Relaxed structures from a DFT study of B on Si's site at the Si core of the 90° Shockley partial in SiC (F-43m)

They can include metastable forms and reference structures, such as a clean host or a free molecule. Learned potentials proposed many of the starting structures, and made any amorphous part.

The defect in the dipole's cell (BC288Si287, net moment 1 μB), relaxed in r2SCAN:
576
Lattice="15.0888 -15.1411 0.0158 16.9147 15.1411 -0.0209 0 0 12.3218" pbc="T T T"
C 8.443 -7.878 0.016
C 13.824 -7.882 0.007
Si 15.609 -7.254 0.007
C 15.645 -5.363 0.008
C 20.928 -5.385 0.008
Si 22.701 -4.789 0.024
Si 6.609 -4.682 0.009
Si 12.089 -4.711 0.004
Si 17.432 -4.735 0.006
C 22.753 -2.902 0.025
C 27.847 -2.917 0.007
C 12.192 -2.82 0.004
C 17.537 -2.846 0.004
Si 2.884 -2.196 0.004
Si 14.029 -2.196 0.007
C 2.646 -0.307 0.011
C 14.285 -0.313 0.007
C 16.274 2.211 0.001
C 27.27 2.159 0.004
C 11.069 2.345 -0.001
Si 18.076 2.842 -0.004
Si 29.046 2.832 -0.009
Si 12.82 2.898 0.005
C 18.152 4.734 0.002
C 23.548 4.684 0.028
C 12.865 4.763 0.009
Si 25.351 5.334 0.004
Si 14.627 5.377 0.005
Si 19.949 5.356 0.005
C 9.34 7.238 -0.001
C 14.636 7.255 0.007
C 19.968 7.256 0.002
Si 11.104 7.849 0.022
Si 16.401 7.888 0
Si 21.758 7.893 0.005
C 11.082 9.713 0.048
C 16.365 9.776 -0.005
C 21.737 9.797 -0.006
Si 12.828 10.354 0.006
Si 18.13 10.411 -0.009
C 18.037 12.302 -0.019
Si 23.543 2.757 0.065
Si 24.523 -2.324 0.171
Si 10.912 0.501 0.151
C 25.057 -0.499 0.606
Si 8.809 0.511 1.147
C 26.592 -0.493 1.315
C 9.409 -2.717 1.444
C 13.056 -12.933 1.543
Si 14.819 -12.295 1.545
C 14.741 -10.405 1.546
C 20.034 -10.369 1.528
Si 16.509 -9.772 1.545
C 11.13 -7.882 1.547
C 16.493 -7.885 1.546
C 21.779 -7.888 1.537
Si 12.93 -7.25 1.549
Si 18.264 -7.253 1.544
C 18.293 -5.371 1.546
C 7.551 -5.291 1.545
Si 20.068 -4.756 1.547
Si 14.771 -4.728 1.55
Si 9.367 -4.649 1.505
C 20.149 -2.871 1.542
C 3.833 -2.809 1.549
Si 16.693 -2.205 1.543
Si 11.335 -2.148 1.532
C 22.17 -0.383 1.49
C 16.929 -0.318 1.531
Si 3.507 0.345 1.546
Si 18.756 0.31 1.501
Si 30.18 0.313 1.505
C 3.267 2.228 1.526
C 13.645 2.22 1.546
C 18.957 2.199 1.53
C 8.449 2.321 1.471
Si 15.422 2.85 1.544
Si 20.793 2.805 1.534
Si 4.989 2.902 1.51
Si 10.198 2.946 1.53
C 15.494 4.737 1.544
C 20.845 4.71 1.543
C 26.244 4.669 1.538
C 10.22 4.795 1.542
Si 6.701 5.394 1.505
Si 11.989 5.38 1.548
Si 17.274 5.369 1.542
C 17.291 7.26 1.541
C 22.668 7.255 1.548
Si 13.748 7.873 1.548
Si 19.072 7.893 1.54
C 13.715 9.75 1.549
C 19.044 9.79 1.534
Si 15.464 10.396 1.536
Si 20.825 10.435 1.533
C 15.374 12.282 1.521
Si 17.114 12.931 1.519
C 16.899 14.823 1.507
Si 11.131 -9.8 1.551
Si 23.548 -7.296 1.552
Si 7.545 -7.226 1.557
C 23.543 -5.447 1.56
C 12.965 -5.349 1.551
Si 25.293 -4.839 1.626
C 14.876 -2.835 1.553
Si 21.924 -2.274 1.555
Si 26.966 -2.329 1.554
Si 5.622 -2.137 1.557
C 5.376 -0.25 1.578
C 11.755 -0.3 1.6
Si 13.496 0.329 1.566
Si 26.27 2.729 1.551
Si 22.653 5.331 1.567
C 11.989 7.243 1.558
C 25.264 -2.995 1.715
C 24.383 2.108 1.656
Si 23.919 0.232 1.869
C 9.08 -0.274 2.886
Si 8.598 -2.1 3.019
C 29.283 -0.335 3.006
Si 21.338 0.268 3.02
Si 27.404 0.266 2.961
Si 7.58 2.949 3.014
C 7.581 4.802 3.043
C 15.719 -12.926 3.084
Si 17.469 -12.287 3.086
C 12.051 -10.418 3.088
C 17.398 -10.403 3.084
Si 13.836 -9.78 3.086
Si 19.153 -9.762 3.079
C 8.442 -7.88 3.095
C 13.824 -7.885 3.087
C 19.134 -7.89 3.083
Si 15.609 -7.256 3.086
Si 20.898 -7.277 3.08
Si 10.235 -7.224 3.084
C 15.645 -5.365 3.088
C 20.905 -5.419 3.086
C 10.254 -5.294 3.072
Si 22.671 -4.847 3.093
Si 12.079 -4.699 3.091
Si 17.432 -4.737 3.086
Si 6.653 -4.635 3.091
C 22.676 -3.021 3.091
C 27.85 -2.902 3.101
C 12.161 -2.802 3.104
C 17.533 -2.848 3.085
C 6.647 -2.669 3.087
Si 2.873 -2.197 3.081
Si 14.019 -2.189 3.097
Si 19.324 -2.226 3.08
C 2.636 -0.306 3.069
C 14.288 -0.306 3.122
C 19.542 -0.336 3.06
Si 0.832 0.324 3.06
Si 10.853 0.347 3.095
Si 16.096 0.323 3.092
C 11.012 2.237 3.065
C 16.281 2.211 3.082
C 21.656 2.156 3.097
C 27.245 2.165 3.063
C 5.825 2.351 3.063
Si 18.083 2.84 3.076
Si 29.035 2.822 3.058
Si 12.786 2.854 3.08
C 12.846 4.735 3.087
C 18.157 4.735 3.08
C 23.545 4.683 3.128
Si 25.352 5.331 3.085
Si 9.344 5.399 3.076
Si 14.617 5.363 3.084
Si 19.955 5.358 3.083
C 14.629 7.245 3.086
C 9.34 7.252 3.085
C 19.977 7.265 3.079
Si 11.108 7.847 3.104
Si 16.396 7.883 3.081
Si 21.771 7.906 3.084
C 11.092 9.7 3.13
C 16.362 9.771 3.076
C 21.763 9.83 3.073
Si 12.828 10.359 3.094
Si 18.126 10.407 3.071
C 18.03 12.297 3.06
Si 14.468 12.917 3.053
Si 6.025 0.502 3.2
Si 23.532 2.758 3.185
Si 24.357 -2.348 3.268
C 23.844 -0.514 3.732
Si 8.109 0.516 4.256
C 22.303 -0.503 4.406
C 26.736 -0.379 4.546
C 13.041 -12.937 4.619
Si 14.812 -12.3 4.624
C 14.737 -10.409 4.627
C 20.032 -10.365 4.629
Si 11.149 -9.776 4.629
Si 16.507 -9.775 4.625
C 11.138 -7.865 4.625
C 16.49 -7.888 4.627
C 21.779 -7.881 4.622
Si 18.261 -7.258 4.624
Si 23.548 -7.284 4.639
Si 7.543 -7.229 4.636
Si 12.935 -7.244 4.627
C 18.288 -5.378 4.627
C 23.545 -5.429 4.646
C 7.548 -5.299 4.631
C 12.969 -5.348 4.627
Si 20.062 -4.771 4.626
Si 9.361 -4.655 4.626
Si 14.773 -4.728 4.628
C 20.136 -2.896 4.624
C 3.808 -2.833 4.618
C 14.88 -2.839 4.631
C 9.396 -2.728 4.625
Si 21.907 -2.331 4.613
Si 26.961 -2.272 4.631
Si 16.694 -2.205 4.626
Si 5.576 -2.147 4.62
C 16.929 -0.319 4.629
Si 3.422 0.334 4.632
Si 18.735 0.313 4.607
Si 30.157 0.31 4.565
C 3.256 2.228 4.616
C 13.629 2.221 4.627
C 18.944 2.204 4.62
C 8.438 2.325 4.55
Si 15.417 2.846 4.621
Si 20.772 2.819 4.622
Si 26.34 2.809 4.636
Si 4.98 2.909 4.613
Si 10.193 2.901 4.602
C 15.49 4.734 4.624
C 20.838 4.72 4.627
C 26.279 4.715 4.621
C 10.216 4.767 4.612
Si 22.646 5.342 4.648
Si 6.7 5.401 4.594
Si 11.983 5.37 4.629
Si 17.272 5.364 4.621
C 11.987 7.236 4.64
C 17.288 7.255 4.62
C 22.664 7.26 4.629
Si 13.747 7.867 4.628
Si 19.069 7.886 4.619
C 13.717 9.742 4.628
C 19.037 9.78 4.612
Si 15.463 10.396 4.615
Si 20.815 10.421 4.611
C 15.372 12.287 4.599
Si 17.113 12.932 4.597
C 16.895 14.825 4.575
Si 25.302 -4.827 4.685
C 25.279 -2.974 4.74
Si 11.286 -2.15 4.659
C 5.164 -0.285 4.661
C 11.551 -0.266 4.71
Si 13.419 0.341 4.658
C 24.558 2.143 4.741
Si 24.989 0.259 4.953
C 7.824 -0.272 5.974
Si 21.511 0.258 6.05
Si 8.317 -2.123 6.103
C 19.63 -0.34 6.105
C 29.365 -0.338 6.122
Si 27.569 0.264 6.079
C 21.688 2.157 6.139
C 5.876 2.253 6.136
Si 7.588 2.938 6.1
C 7.579 4.791 6.128
Si 9.345 5.387 6.15
C 18.031 12.298 6.142
Si 14.473 12.908 6.141
C 15.712 -12.927 6.167
Si 17.462 -12.286 6.167
C 12.055 -10.412 6.17
C 17.398 -10.399 6.167
Si 13.838 -9.777 6.169
Si 19.152 -9.748 6.164
C 8.442 -7.877 6.177
C 13.824 -7.881 6.168
C 19.14 -7.874 6.166
Si 15.609 -7.254 6.168
Si 20.91 -7.261 6.166
Si 10.238 -7.23 6.168
C 15.645 -5.364 6.169
C 20.929 -5.386 6.17
C 10.265 -5.312 6.16
Si 22.701 -4.789 6.185
Si 6.601 -4.693 6.169
Si 12.086 -4.708 6.169
Si 17.433 -4.736 6.167
C 22.754 -2.903 6.186
C 27.847 -2.916 6.167
C 6.525 -2.801 6.162
C 12.183 -2.817 6.173
C 17.537 -2.846 6.165
Si 2.875 -2.198 6.165
Si 14.023 -2.196 6.172
Si 19.336 -2.223 6.156
C 2.617 -0.31 6.18
C 14.269 -0.313 6.179
Si 0.812 0.322 6.157
Si 16.078 0.322 6.161
Si 6.049 0.36 6.153
C 16.27 2.21 6.164
C 27.269 2.159 6.165
C 11.061 2.34 6.161
Si 18.074 2.841 6.158
Si 23.543 2.757 6.226
Si 29.046 2.832 6.152
Si 12.815 2.894 6.167
C 18.15 4.732 6.163
C 23.548 4.684 6.189
C 12.863 4.762 6.17
Si 25.351 5.335 6.165
Si 14.626 5.376 6.166
Si 19.948 5.354 6.166
C 9.341 7.241 6.16
C 14.635 7.254 6.168
C 19.966 7.253 6.163
Si 11.105 7.852 6.182
Si 16.399 7.887 6.161
Si 21.755 7.888 6.166
C 11.082 9.715 6.209
C 16.363 9.774 6.156
C 21.731 9.79 6.155
Si 12.828 10.355 6.166
Si 18.127 10.408 6.151
Si 24.524 -2.324 6.332
Si 10.879 0.498 6.324
C 25.058 -0.5 6.767
Si 8.772 0.521 7.385
C 26.593 -0.493 7.476
C 9.392 -2.686 7.639
C 8.446 2.337 7.624
C 13.055 -12.934 7.705
Si 14.817 -12.295 7.708
C 14.74 -10.406 7.708
C 20.037 -10.378 7.694
Si 11.131 -9.8 7.712
Si 16.508 -9.772 7.707
C 11.129 -7.882 7.708
C 16.493 -7.885 7.707
C 21.78 -7.893 7.705
Si 12.93 -7.251 7.71
Si 18.263 -7.253 7.706
Si 23.548 -7.298 7.714
Si 7.545 -7.226 7.719
C 18.293 -5.371 7.707
C 23.543 -5.449 7.722
C 7.549 -5.291 7.708
C 12.965 -5.35 7.711
Si 20.068 -4.757 7.709
Si 14.771 -4.729 7.71
Si 9.361 -4.636 7.682
C 20.15 -2.872 7.703
C 3.822 -2.816 7.71
C 14.876 -2.837 7.714
Si 21.924 -2.274 7.716
Si 26.966 -2.329 7.715
Si 5.607 -2.155 7.72
Si 16.693 -2.206 7.704
Si 11.322 -2.145 7.704
C 22.171 -0.383 7.651
C 5.333 -0.267 7.746
C 16.928 -0.319 7.692
Si 3.475 0.343 7.71
Si 13.468 0.328 7.739
Si 18.755 0.31 7.662
Si 30.176 0.313 7.669
C 3.268 2.227 7.69
C 13.635 2.218 7.71
C 18.956 2.198 7.691
Si 26.27 2.729 7.712
Si 15.416 2.847 7.706
Si 20.792 2.804 7.695
Si 4.995 2.894 7.67
Si 10.195 2.951 7.688
C 15.49 4.735 7.706
C 20.845 4.709 7.704
C 26.244 4.669 7.699
C 10.219 4.798 7.702
Si 22.653 5.33 7.728
Si 6.705 5.387 7.678
Si 11.987 5.381 7.708
Si 17.271 5.366 7.703
C 11.989 7.243 7.719
C 17.289 7.258 7.702
C 22.667 7.254 7.709
Si 13.747 7.872 7.709
Si 19.069 7.889 7.701
C 13.714 9.749 7.71
C 19.04 9.786 7.695
Si 15.463 10.395 7.697
Si 20.82 10.428 7.693
C 15.372 12.281 7.683
Si 17.111 12.93 7.681
C 16.892 14.822 7.674
Si 25.292 -4.84 7.787
C 11.707 -0.295 7.786
C 24.383 2.108 7.817
C 25.264 -2.996 7.876
Si 23.919 0.232 8.03
Si 27.403 0.266 9.123
C 15.72 -12.926 9.246
Si 17.47 -12.286 9.248
C 12.051 -10.42 9.248
C 17.398 -10.403 9.246
Si 13.835 -9.781 9.247
Si 19.153 -9.765 9.241
C 13.824 -7.886 9.248
C 19.134 -7.892 9.244
Si 15.609 -7.256 9.247
Si 20.898 -7.279 9.244
Si 10.235 -7.225 9.245
C 15.646 -5.366 9.248
C 20.905 -5.421 9.248
C 10.256 -5.295 9.234
Si 17.432 -4.737 9.246
C 17.534 -2.849 9.244
C 6.635 -2.677 9.249
Si 2.87 -2.2 9.245
Si 19.324 -2.226 9.24
Si 8.56 -2.052 9.22
C 2.633 -0.308 9.239
C 19.543 -0.337 9.219
C 29.281 -0.336 9.169
C 8.905 -0.18 9.207
Si 0.828 0.323 9.226
Si 21.338 0.268 9.18
C 11 2.243 9.228
C 16.279 2.21 9.242
C 27.245 2.165 9.224
C 5.847 2.321 9.224
Si 18.082 2.839 9.236
Si 29.034 2.821 9.219
Si 7.608 2.904 9.195
Si 12.778 2.853 9.244
C 12.841 4.733 9.248
C 18.156 4.734 9.24
C 7.586 4.772 9.216
Si 25.352 5.331 9.247
Si 9.341 5.39 9.24
Si 14.614 5.361 9.246
Si 19.954 5.357 9.244
C 9.338 7.245 9.247
C 14.627 7.243 9.247
C 19.976 7.263 9.24
Si 16.395 7.881 9.242
Si 21.77 7.905 9.245
C 16.36 9.77 9.237
C 21.761 9.828 9.234
Si 18.125 10.406 9.233
C 18.028 12.296 9.222
Si 14.467 12.916 9.215
C 8.442 -7.88 9.256
Si 22.67 -4.849 9.255
Si 12.08 -4.701 9.252
Si 6.649 -4.637 9.252
C 22.676 -3.022 9.252
C 27.85 -2.903 9.263
C 12.162 -2.804 9.264
Si 14.019 -2.192 9.257
C 14.284 -0.309 9.279
Si 16.094 0.322 9.251
Si 10.789 0.366 9.288
Si 6.005 0.49 9.319
C 21.656 2.156 9.258
Si 23.532 2.758 9.346
C 23.545 4.683 9.289
Si 11.106 7.843 9.265
C 11.091 9.697 9.292
Si 12.827 10.357 9.256
Si 24.357 -2.349 9.429
C 23.844 -0.514 9.893
C 22.303 -0.503 10.566
B 8.286 0.578 10.562
C 26.734 -0.38 10.707
Si 30.157 0.31 10.728
C 8.429 2.196 10.72
C 16.896 14.824 10.739
C 13.041 -12.937 10.781
Si 14.812 -12.3 10.785
C 14.736 -10.409 10.788
C 20.036 -10.372 10.786
Si 11.149 -9.778 10.789
Si 16.506 -9.775 10.786
C 11.139 -7.869 10.784
C 16.489 -7.888 10.787
C 21.78 -7.888 10.784
Si 18.26 -7.257 10.784
Si 23.548 -7.288 10.801
Si 7.544 -7.228 10.797
Si 12.935 -7.246 10.787
C 12.971 -5.351 10.786
C 18.288 -5.378 10.787
C 23.545 -5.432 10.808
C 7.55 -5.296 10.792
Si 20.061 -4.77 10.786
Si 25.301 -4.828 10.846
Si 9.364 -4.654 10.783
Si 14.775 -4.729 10.788
C 20.135 -2.895 10.784
C 3.815 -2.827 10.78
C 14.884 -2.841 10.789
C 9.403 -2.731 10.776
Si 21.906 -2.331 10.774
Si 26.96 -2.273 10.792
Si 5.588 -2.15 10.779
Si 11.288 -2.151 10.815
Si 16.696 -2.205 10.785
C 5.226 -0.28 10.801
C 16.933 -0.32 10.785
Si 3.448 0.341 10.784
Si 13.42 0.339 10.812
Si 18.737 0.314 10.766
C 3.266 2.229 10.773
C 13.629 2.221 10.786
C 18.945 2.204 10.78
Si 15.417 2.845 10.781
Si 20.773 2.819 10.783
Si 26.34 2.809 10.797
Si 4.993 2.902 10.779
Si 10.172 2.878 10.768
C 15.49 4.734 10.784
C 20.838 4.72 10.788
C 26.279 4.714 10.782
C 10.204 4.75 10.776
Si 22.646 5.342 10.81
Si 6.705 5.391 10.756
Si 11.976 5.361 10.791
Si 17.272 5.364 10.781
C 11.983 7.229 10.801
C 17.289 7.256 10.781
C 22.664 7.261 10.79
Si 13.745 7.864 10.789
Si 19.07 7.887 10.78
C 13.716 9.74 10.789
C 19.039 9.782 10.773
Si 15.463 10.395 10.776
Si 20.818 10.424 10.772
C 15.372 12.286 10.761
Si 17.113 12.931 10.759
C 25.279 -2.975 10.901
C 11.553 -0.266 10.863
C 24.558 2.143 10.902
Si 24.988 0.259 11.114
C 7.888 -0.219 11.993
Si 8.331 -2.094 12.226
Si 21.51 0.259 12.211
Si 27.569 0.264 12.24
C 15.716 -12.926 12.325
Si 17.466 -12.286 12.327
C 12.055 -10.412 12.331
C 17.399 -10.399 12.326
Si 13.838 -9.777 12.33
Si 19.152 -9.747 12.321
C 19.139 -7.873 12.324
Si 20.909 -7.259 12.323
Si 10.24 -7.235 12.325
C 10.271 -5.322 12.312
C 6.54 -2.784 12.321
Si 19.335 -2.223 12.316
C 19.63 -0.339 12.266
C 29.364 -0.338 12.283
Si 0.826 0.323 12.314
Si 16.086 0.322 12.316
Si 6.114 0.376 12.293
C 21.688 2.158 12.299
C 5.878 2.258 12.3
Si 7.599 2.911 12.254
C 7.584 4.775 12.286
Si 9.343 5.382 12.313
Si 14.473 12.908 12.302
